Calculated properties

antipolar orthorhombic (Pbca) ZrO2 with Y on 6.25% of the cation sites and compensating vacancies on 1.56% of the O sites, clamped to the polar phase's (111) plane at +1% biaxial strain, in its own lowest orientation, one quasi-random Zr30Y2O63 cell
functional: r²SCAN
remark: not checked against measurements
shortest axis of the pseudocubic unit cell: 5.090 Å
b$_{pc}$ (a$_{pc}$ ≤ b$_{pc}$ ≤ c$_{pc}$): 5.147 Å
long-axis lattice parameter of the pseudocubic cell: 5.300 Å

tetragonal (P42/nmc) ZrO2 with Y on 12.5% of the cation sites and Ta on 12.5% of the cation sites, stress-free, one quasi-random Zr24Y4Ta4O64 cell
functional: GGA-PBEsol
remark: not checked against measurements
shortest axis of the pseudocubic unit cell: 5.096 Å
b$_{pc}$ (a$_{pc}$ ≤ b$_{pc}$ ≤ c$_{pc}$): 5.111 Å
long-axis lattice parameter of the pseudocubic cell: 5.174 Å

P42/nmc-phase HfO$_{2}$ whose cation sites are 6.25% Y and whose O sites are 1.56% vacant, the vacancies compensating the dopant, polar-phase (111) in-plane lattice, ε$_{∥}$ = -1%, this phase in its lowest-energy epitaxial orientation, single quasirandom Hf$_{30}$Y$_{2}$O$_{63}$ supercell
functional: r2SCAN+rVV10
remark: not checked against measurements; the tetragonal cell is distorted, and is tetragonal only on average
shortest axis of the pseudocubic unit cell: 5.075 Å
b$_{pc}$ (a$_{pc}$ ≤ b$_{pc}$ ≤ c$_{pc}$): 5.081 Å
long-axis lattice parameter of the pseudocubic cell: 5.136 Å

antipolar orthorhombic (Pbca) Hf0.5Zr0.5O2 with Ba on 9.38% of the cation sites and compensating vacancies on 4.69% of the O sites, stress-free, one quasi-random Zr15Hf14Ba3O61 cell
functional: DFT-LDA
remark: not checked against measurements
shortest axis of the pseudocubic unit cell: 5.027 Å
b$_{pc}$ (a$_{pc}$ ≤ b$_{pc}$ ≤ c$_{pc}$): 5.095 Å
long-axis lattice parameter of the pseudocubic cell: 5.229 Å

Pbca-phase Hf$_{0.5}$Zr$_{0.5}$O$_{2}$:Sc (Sc on 6.25% of cation sites) with compensating vacancies on 1.56% and further uncompensated vacancies on 3.12% of O sites, no applied stress, one SQS realization with cell contents Hf$_{15}$Zr$_{15}$Sc$_{2}$O$_{61}$
functional: GGA-PBEsol
remark: not checked against measurements
shortest axis of the pseudocubic unit cell: 5.013 Å
b$_{pc}$ (a$_{pc}$ ≤ b$_{pc}$ ≤ c$_{pc}$): 5.045 Å
long-axis lattice parameter of the pseudocubic cell: 5.222 Å

monoclinic P21/c ZrO$_{2}$ with 3.12% cation-site Ca doping and 1.56% of O sites vacant for charge compensation, polar-phase (001) in-plane lattice, ε$_{∥}$ = 0%, this phase in its lowest-energy epitaxial orientation, single quasirandom Zr$_{31}$CaO$_{63}$ supercell
functional: GGA-PBEsol
remark: not checked against measurements
shortest axis of the pseudocubic unit cell: 5.055 Å
b$_{pc}$ (a$_{pc}$ ≤ b$_{pc}$ ≤ c$_{pc}$): 5.259 Å
long-axis lattice parameter of the pseudocubic cell: 5.298 Å

Ti-doped tetragonal Hf$_{0.5}$Zr$_{0.5}$O$_{2}$ (P42/nmc) with 9.38% of the cation sites substituted, no applied stress, one SQS realization with cell contents Zr$_{15}$Hf$_{14}$Ti$_{3}$O$_{64}$
functional: HSE
remark: not checked against measurements; the tetragonal cell is distorted, and is tetragonal only on average
shortest axis of the pseudocubic unit cell: 5.048 Å
b$_{pc}$ (a$_{pc}$ ≤ b$_{pc}$ ≤ c$_{pc}$): 5.084 Å
long-axis lattice parameter of the pseudocubic cell: 5.237 Å

P42/nmc-phase ZrO$_{2}$ whose cation sites are 6.25% In and whose O sites are 1.56% vacant, the vacancies compensating the dopant, polar-phase (111) in-plane lattice, ε$_{∥}$ = +2%, this phase in its lowest-energy epitaxial orientation, single quasirandom Zr$_{30}$In$_{2}$O$_{63}$ supercell
functional: r2SCAN+rVV10
remark: not checked against measurements; the tetragonal cell is distorted, and is tetragonal only on average
shortest axis of the pseudocubic unit cell: 5.122 Å
b$_{pc}$ (a$_{pc}$ ≤ b$_{pc}$ ≤ c$_{pc}$): 5.123 Å
long-axis lattice parameter of the pseudocubic cell: 5.246 Å

Gd-doped antipolar orthorhombic Pbca ZrO$_{2}$ with 6.25% Gd on the cation sites and 1.56% charge-compensating O vacancies on the O sites, polar-phase (001) in-plane lattice, ε$_{∥}$ = +3%, this phase in its lowest-energy epitaxial orientation, single quasirandom Zr$_{30}$Gd$_{2}$O$_{63}$ supercell
functional: DFT-LDA
remark: not checked against measurements
shortest axis of the pseudocubic unit cell: 4.881 Å
b$_{pc}$ (a$_{pc}$ ≤ b$_{pc}$ ≤ c$_{pc}$): 5.194 Å
long-axis lattice parameter of the pseudocubic cell: 5.372 Å

cerium-doped ZrO$_{2}$, antipolar orthorhombic phase (Pbca), dopant concentration 6.25% of cation sites, polar-phase (001) in-plane lattice, ε$_{∥}$ = -3%, this phase in its lowest-energy epitaxial orientation, single quasirandom Zr$_{30}$Ce$_{2}$O$_{64}$ supercell
functional: GGA-PBEsol
remark: not checked against measurements
shortest axis of the pseudocubic unit cell: 4.925 Å
b$_{pc}$ (a$_{pc}$ ≤ b$_{pc}$ ≤ c$_{pc}$): 5.115 Å
long-axis lattice parameter of the pseudocubic cell: 5.313 Å

Y-doped t-HfO$_{2}$ (P42/nmc) with 6.25% cation substitution, 1.56% charge-compensating and 1.56% uncompensated O vacancies per O site, no applied stress, one SQS realization with cell contents Hf$_{30}$Y$_{2}$O$_{62}$
functional: GGA-PBEsol
remark: not checked against measurements; the tetragonal cell is distorted, and is tetragonal only on average; the atoms moved further after the cell was relaxed, which leaves some stress
shortest axis of the pseudocubic unit cell: 5.072 Å
b$_{pc}$ (a$_{pc}$ ≤ b$_{pc}$ ≤ c$_{pc}$): 5.086 Å
long-axis lattice parameter of the pseudocubic cell: 5.152 Å

HfO$_{2}$ + 6.25 at.% Gd + 6.25 at.% Ta (cation basis), orthorhombic Pbca, antipolar, no applied stress, one SQS realization with cell contents Hf$_{28}$Gd$_{2}$Ta$_{2}$O$_{64}$
functional: GGA-PBEsol
remark: not checked against measurements
shortest axis of the pseudocubic unit cell: 5.009 Å
b$_{pc}$ (a$_{pc}$ ≤ b$_{pc}$ ≤ c$_{pc}$): 5.062 Å
long-axis lattice parameter of the pseudocubic cell: 5.227 Å

O-deficient monoclinic HfO$_{2}$ (P21/c) with 1.56% of O sites vacant and uncompensated, lattice-matched to the (111) plane of the polar phase at -2% biaxial strain, in its own lowest-energy orientation, Hf$_{32}$O$_{63}$ supercell
functional: r2SCAN+rVV10
remark: not checked against measurements; the monoclinic phase is strongly distorted
shortest axis of the pseudocubic unit cell: 5.011 Å
b$_{pc}$ (a$_{pc}$ ≤ b$_{pc}$ ≤ c$_{pc}$): 5.143 Å
long-axis lattice parameter of the pseudocubic cell: 5.332 Å

monoclinic (P21/c) HfO$_{2}$ with La on 6.25% of cation sites and F on 3.12% of anion sites, no applied stress, one SQS realization with cell contents Hf$_{30}$La$_{2}$O$_{62}$F$_{2}$
functional: r²SCAN
remark: not checked against measurements
shortest axis of the pseudocubic unit cell: 5.174 Å
b$_{pc}$ (a$_{pc}$ ≤ b$_{pc}$ ≤ c$_{pc}$): 5.206 Å
long-axis lattice parameter of the pseudocubic cell: 5.345 Å

monoclinic (P21/c) ZrO2 with Ga on 6.25% of the cation sites and compensating vacancies on 1.56% of the O sites, clamped to the polar phase's (001) plane at 0% biaxial strain, in its own lowest orientation, one quasi-random Zr30Ga2O63 cell
functional: GGA-PBEsol
remark: not checked against measurements
shortest axis of the pseudocubic unit cell: 5.041 Å
b$_{pc}$ (a$_{pc}$ ≤ b$_{pc}$ ≤ c$_{pc}$): 5.247 Å
long-axis lattice parameter of the pseudocubic cell: 5.291 Å

Ti-doped m-Hf$_{0.5}$Zr$_{0.5}$O$_{2}$ (P21/c), 12.5 cat% Ti, no applied stress, one SQS realization with cell contents Hf$_{14}$Zr$_{14}$Ti$_{4}$O$_{64}$
functional: DFT-LDA
remark: not checked against measurements
shortest axis of the pseudocubic unit cell: 5.025 Å
b$_{pc}$ (a$_{pc}$ ≤ b$_{pc}$ ≤ c$_{pc}$): 5.126 Å
long-axis lattice parameter of the pseudocubic cell: 5.198 Å

monoclinic P21/c HfO$_{2}$ with 12.5% cation-site Tm doping and 3.12% of O sites vacant for charge compensation, no applied stress, one SQS realization with cell contents Hf$_{28}$Tm$_{4}$O$_{62}$
functional: r²SCAN
remark: not checked against measurements
shortest axis of the pseudocubic unit cell: 5.157 Å
b$_{pc}$ (a$_{pc}$ ≤ b$_{pc}$ ≤ c$_{pc}$): 5.197 Å
long-axis lattice parameter of the pseudocubic cell: 5.318 Å

tetragonal Hf$_{0.5}$Zr$_{0.5}$O$_{2}$:In,Nb (P42/nmc, 12.5% In and 12.5% Nb relative to all cations), no applied stress, one SQS realization with cell contents Hf$_{12}$Zr$_{12}$In$_{4}$Nb$_{4}$O$_{64}$
functional: r²SCAN
remark: not checked against measurements
shortest axis of the pseudocubic unit cell: 5.076 Å
b$_{pc}$ (a$_{pc}$ ≤ b$_{pc}$ ≤ c$_{pc}$): 5.082 Å
long-axis lattice parameter of the pseudocubic cell: 5.279 Å

antipolar orthorhombic Hf$_{0.5}$Zr$_{0.5}$O$_{2}$ (Pbca) with 6.25 cat.% Al, 6.25 cat.% Y and charge-compensating oxygen vacancies (3.12% of O sites), no applied stress, one SQS realization with cell contents Hf$_{14}$Zr$_{14}$Al$_{2}$Y$_{2}$O$_{62}$
functional: r2SCAN+rVV10
remark: not checked against measurements
shortest axis of the pseudocubic unit cell: 5.032 Å
b$_{pc}$ (a$_{pc}$ ≤ b$_{pc}$ ≤ c$_{pc}$): 5.065 Å
long-axis lattice parameter of the pseudocubic cell: 5.212 Å

Yb-doped antipolar orthorhombic Pbca ZrO$_{2}$ with 12.5% Yb on the cation sites and 3.12% charge-compensating O vacancies on the O sites, no applied stress, one SQS realization with cell contents Zr$_{28}$Yb$_{4}$O$_{62}$
functional: r²SCAN
remark: not checked against measurements
shortest axis of the pseudocubic unit cell: 5.096 Å
b$_{pc}$ (a$_{pc}$ ≤ b$_{pc}$ ≤ c$_{pc}$): 5.141 Å
long-axis lattice parameter of the pseudocubic cell: 5.264 Å

monoclinic (P21/c) ZrO$_{2}$ with La on 6.25% and Al on 6.25% of cation sites and compensating vacancies on 3.12% of O sites, no applied stress, one SQS realization with cell contents Zr$_{28}$La$_{2}$Al$_{2}$O$_{62}$
functional: r2SCAN+rVV10
remark: not checked against measurements
shortest axis of the pseudocubic unit cell: 5.150 Å
b$_{pc}$ (a$_{pc}$ ≤ b$_{pc}$ ≤ c$_{pc}$): 5.230 Å
long-axis lattice parameter of the pseudocubic cell: 5.261 Å

Sn-doped antipolar o-ZrO$_{2}$ (Pbca) with Sn on 3.12% of cation sites and 3.12% of O sites vacant without charge compensation, no applied stress, one SQS realization with cell contents Zr$_{31}$SnO$_{62}$
functional: r²SCAN
remark: not checked against measurements
shortest axis of the pseudocubic unit cell: 5.028 Å
b$_{pc}$ (a$_{pc}$ ≤ b$_{pc}$ ≤ c$_{pc}$): 5.117 Å
long-axis lattice parameter of the pseudocubic cell: 5.276 Å

Si-doped m-ZrO$_{2}$ (P21/c), 6.25 cat% Si, polar-phase (001) in-plane lattice, ε$_{∥}$ = +2%, this phase in its lowest-energy epitaxial orientation, single quasirandom Zr$_{30}$Si$_{2}$O$_{64}$ supercell
functional: GGA-PBEsol
remark: not checked against measurements
shortest axis of the pseudocubic unit cell: 5.118 Å
b$_{pc}$ (a$_{pc}$ ≤ b$_{pc}$ ≤ c$_{pc}$): 5.139 Å
long-axis lattice parameter of the pseudocubic cell: 5.396 Å

Ti-doped m-HfO$_{2}$ (P21/c), 6.25 cat% Ti, polar-phase (001) in-plane lattice, ε$_{∥}$ = +1%, this phase in its lowest-energy epitaxial orientation, single quasirandom Hf$_{30}$Ti$_{2}$O$_{64}$ supercell
functional: DFT-LDA
remark: not checked against measurements
shortest axis of the pseudocubic unit cell: 5.008 Å
b$_{pc}$ (a$_{pc}$ ≤ b$_{pc}$ ≤ c$_{pc}$): 5.157 Å
long-axis lattice parameter of the pseudocubic cell: 5.222 Å

Si-doped tetragonal HfO$_{2}$ (P42/nmc) with 9.38% of the cation sites substituted, no applied stress, one SQS realization with cell contents Hf$_{29}$Si$_{3}$O$_{64}$
functional: r²SCAN
remark: not checked against measurements; the tetragonal cell is distorted, and is tetragonal only on average
shortest axis of the pseudocubic unit cell: 5.020 Å
b$_{pc}$ (a$_{pc}$ ≤ b$_{pc}$ ≤ c$_{pc}$): 5.027 Å
long-axis lattice parameter of the pseudocubic cell: 5.241 Å

polar orthorhombic (Pca21) HfO2 with Mg on 3.12% of the cation sites and compensating vacancies on 1.56% of the O sites, clamped to the polar phase's (111) plane at -1% biaxial strain, in its own lowest orientation, one quasi-random Hf31MgO63 cell
functional: r²SCAN
remark: not checked against measurements
shortest axis of the pseudocubic unit cell: 5.016 Å
b$_{pc}$ (a$_{pc}$ ≤ b$_{pc}$ ≤ c$_{pc}$): 5.052 Å
long-axis lattice parameter of the pseudocubic cell: 5.217 Å

P21/c monoclinic phase of Hf$_{0.5}$Zr$_{0.5}$O$_{2}$ with Sc dopants on 12.5% of cation sites and Ta co-dopants on 12.5%, no applied stress, one SQS realization with cell contents Hf$_{12}$Zr$_{12}$Sc$_{4}$Ta$_{4}$O$_{64}$
functional: DFT-LDA
remark: not checked against measurements
shortest axis of the pseudocubic unit cell: 5.037 Å
b$_{pc}$ (a$_{pc}$ ≤ b$_{pc}$ ≤ c$_{pc}$): 5.136 Å
long-axis lattice parameter of the pseudocubic cell: 5.199 Å

P21/c monoclinic phase of ZrO$_{2}$ with Ba dopants on 6.25% of cation sites and Mo co-dopants on 6.25%, no applied stress, one SQS realization with cell contents Zr$_{28}$Ba$_{2}$Mo$_{2}$O$_{64}$
functional: HSE
remark: not checked against measurements; the monoclinic phase is strongly distorted
shortest axis of the pseudocubic unit cell: 5.178 Å
b$_{pc}$ (a$_{pc}$ ≤ b$_{pc}$ ≤ c$_{pc}$): 5.210 Å
long-axis lattice parameter of the pseudocubic cell: 5.454 Å

monoclinic (P21/c) HfO$_{2}$ with Sc on 6.25% of cation sites and F on 3.12% of anion sites, no applied stress, one SQS realization with cell contents Hf$_{30}$Sc$_{2}$O$_{62}$F$_{2}$
functional: DFT-LDA
remark: not checked against measurements
shortest axis of the pseudocubic unit cell: 5.054 Å
b$_{pc}$ (a$_{pc}$ ≤ b$_{pc}$ ≤ c$_{pc}$): 5.133 Å
long-axis lattice parameter of the pseudocubic cell: 5.220 Å

Sr-doped antipolar orthorhombic Pbca Hf$_{0.5}$Zr$_{0.5}$O$_{2}$ with 9.38% Sr on the cation sites and 4.69% charge-compensating O vacancies on the O sites, no applied stress, one SQS realization with cell contents Zr$_{15}$Hf$_{14}$Sr$_{3}$O$_{61}$
functional: GGA-PBEsol
remark: not checked against measurements
shortest axis of the pseudocubic unit cell: 5.043 Å
b$_{pc}$ (a$_{pc}$ ≤ b$_{pc}$ ≤ c$_{pc}$): 5.147 Å
long-axis lattice parameter of the pseudocubic cell: 5.270 Å

Si-doped m-HfO$_{2}$ (P21/c), 6.25 cat% Si, polar-phase (001) in-plane lattice, ε$_{∥}$ = +3%, this phase in its lowest-energy epitaxial orientation, single quasirandom Hf$_{30}$Si$_{2}$O$_{64}$ supercell
functional: GGA-PBEsol
remark: not checked against measurements
shortest axis of the pseudocubic unit cell: 5.061 Å
b$_{pc}$ (a$_{pc}$ ≤ b$_{pc}$ ≤ c$_{pc}$): 5.137 Å
long-axis lattice parameter of the pseudocubic cell: 5.423 Å

ZrO$_{2}$ in the P21/c phase with Ce/(total cations) = 12.5% and the dopants filling adjacent cation sheets one at a time perpendicular to the polar cell's a axis, no external stress, supercell composition Zr$_{28}$Ce$_{4}$O$_{64}$
functional: GGA-PBEsol
shortest axis of the pseudocubic unit cell: 5.186 Å
b$_{pc}$ (a$_{pc}$ ≤ b$_{pc}$ ≤ c$_{pc}$): 5.245 Å
long-axis lattice parameter of the pseudocubic cell: 5.334 Å